DFT results

optB88-vdW run on Ag2 Cd2 K2 S1 Se3 (P1) (remark: doubtful: the cell and its end members may not have kept one structure) finished: energy of mixing from KAgCdSe2 and KAgCdS2 in the P2/c structure = 0.768 meV/atom